Computed values

* Ag on the Co site at the Σ11 (113)[1$\bar{1}$0] symmetric tilt grain boundary in fluorite CoSi$_{2}$, optimal segregation site, A = 0.94 nm² per solute atom: r2SCAN shortest Ag-Si distance from the solute 2.48 Å, shortest Ag-Co distance from the solute 2.70 Å, V$_{Voronoi}$ of the Ag solute 15.5 Å^3